Simulation summary

Formula, System, Functional, Remark, Result
antiparallel bilayer of GaSe-type AlSe on HfSe2 in AbC CbbC stacking, "sites lettered from the bottom, anions in capitals, strained to a common lattice", HSE06-D3(BJ) on r2SCAN+rVV10 geometries, not checked against measurements, electrostatic potential step (vacuum above minus below) 83.7 mV
bilayer of H-WSTe (S-W-Te from the bottom) on H-WSTe (Te-W-S from the bottom) in AbA BcB stacking, "sites lettered from the bottom, anions in capitals", rev-vdW-DF2 in Quantum ESPRESSO on VASP's geometries, not checked against measurements; a Janus layer's step is sensitive to this code's pseudopotentials, electrostatic potential step (vacuum above minus below) -87.8 mV
an antiparallel bilayer of MgCl2 on PtSe2 in AbC CbA stacking, "sites lettered from the bottom, anions in capitals, strained to a common lattice", optB86b-vdW, not checked against measurements, electrostatic potential step (vacuum above minus below) 115.6 mV
a bilayer of GaSe-type GaInS2 (S-Ga-In-S from the bottom) on GaSe in AbbA BaaB stacking, "sites lettered from the bottom, anions in capitals, strained to a common lattice", optB86b-vdW, not checked against measurements, electrostatic potential step (vacuum above minus below) -364.1 mV; interlayer shear mode of rigid layers 13.5 cm-1; interlayer breathing mode of rigid layers 27.1 cm-1
bilayer of boron phosphide on MoSSe (S-Mo-Se from the bottom) in AbA Ab stacking, "sites lettered from the bottom, anions in capitals, strained to a common lattice", optB86b-vdW, not checked against measurements, electrostatic potential step (vacuum above minus below) 860.7 mV
bilayer of HfSSe (S-Hf-Se from the bottom) in AbC BcA stacking, "sites lettered from the bottom, anions in capitals", optB86b-vdW, not checked against measurements, electrostatic potential step (vacuum above minus below) -48.9 mV; interlayer shear mode of rigid layers 9.5 cm-1; interlayer breathing mode of rigid layers 27.9 cm-1
a bilayer of HfSSe (S-Hf-Se from the bottom) on HfSe2 in AbC AcB stacking, "sites lettered from the bottom, anions in capitals, strained to a common lattice", HSE06-D3(BJ) on r2SCAN+rVV10 geometries, not checked against measurements, electrostatic potential step (vacuum above minus below) -23.6 mV
"van der Waals heterobilayer of MgBr₂ on SnSe₂, antiparallel, AbC CbA stacked", "sites lettered from the bottom, anions in capitals, strained to a common lattice", rev-vdW-DF2, not checked against measurements, electrostatic potential step (vacuum above minus below) 67.8 mV
SnSSe (Se-Sn-S from the top) on HfSe₂ in the AbC CbA stacking, "sites lettered from the bottom, anions in capitals, strained to a common lattice", rev-vdW-DF2, "not checked against measurements; rough, as the gap is nearly or fully closed", electrostatic potential step (vacuum above minus below) 323.0 mV
parallel bilayer of CdI2-type ZnBr2 on HfSe2 in AbC CaB stacking, "sites lettered from the bottom, anions in capitals, strained to a common lattice", rev-vdW-DF2, not checked against measurements, electrostatic potential step (vacuum above minus below) 110.2 mV
"BP/WSSe heterobilayer (BP above, WSSe ordered S–W–Se bottom to top) in the AbA Ba stacking", "sites lettered from the bottom, anions in capitals, strained to a common lattice", HSE06-D3(BJ) on r2SCAN+rVV10 geometries, not checked against measurements, electrostatic potential step (vacuum above minus below) 792.0 mV
a bilayer of MoSSe (Se-Mo-S from the bottom) on MoSSe (S-Mo-Se from the bottom) in AbA BcB stacking, "under a vertical pressure of 8 GPa, sites lettered from the bottom, anions in capitals", HSE06-D3(BJ) on r2SCAN+rVV10 geometries, not checked against measurements, electrostatic potential step (vacuum above minus below) -107.3 mV
"parallel bilayer MgCl₂/SnS₂ with MgCl₂ uppermost, stacked AbC CaB", "sites lettered from the bottom, anions in capitals, strained to a common lattice", HSE06-D3(BJ) on r2SCAN+rVV10 geometries, not checked against measurements, electrostatic potential step (vacuum above minus below) 31.8 mV
bilayer of GaSe-type Ga2SSe (Se-Ga-Ga-S from the bottom) on ZrS2 in AbC AccA stacking, "sites lettered from the bottom, anions in capitals, strained to a common lattice", HSE06-D3(BJ) on r2SCAN+rVV10 geometries, not checked against measurements, electrostatic potential step (vacuum above minus below) -178.0 mV
bilayer of GaSe-type Ga2SSe (Se-Ga-Ga-S from the bottom) on GaSe in AbbA BaaB stacking, "sites lettered from the bottom, anions in capitals, strained to a common lattice", optB86b-vdW, not checked against measurements, electrostatic potential step (vacuum above minus below) -264.2 mV; interlayer shear mode of rigid layers 13.1 cm-1; interlayer breathing mode of rigid layers 26.6 cm-1
HfSSe (Se-Hf-S from the top) on SnS₂ in the AbC CbA stacking, "sites lettered from the bottom, anions in capitals, strained to a common lattice", HSE06-D3(BJ) on r2SCAN+rVV10 geometries, not checked against measurements, electrostatic potential step (vacuum above minus below) -77.5 mV